Calculated properties

[PET-MAD-S 1.6 (machine-learned potential)] BaInPtSn₂ (space group Imm2) (remark: without LO-TO splitting): top optical phonon = 169 cm⁻¹